First-principles data

When rhombohedral O12 P3 Rb1 Ti2 (space group R-3c) is calculated with r²SCAN, the dimensionless Fröhlich hole–phonon coupling constant is 4.50, the Eb (hole polaron) is 414 meV and the average ħω_LO is 86 meV.

We ran r2SCAN+U on 2H-BaNiO3 (space group P63/mmc) and found that its dimensionless Fröhlich hole–phonon coupling constant is 7.01 and its average ħω_LO is 26 meV.

We ran r2SCAN+rVV10 and r2SCAN on tetragonal Ba4 Bi3 K1 O1 (space group I4/mcm) and found that its dimensionless Fröhlich hole–phonon coupling constant is 3.11, its Eb (hole polaron) is 56 meV, its polaron mass for holes is 5.3 m_e and its average ħω_LO is 17 meV.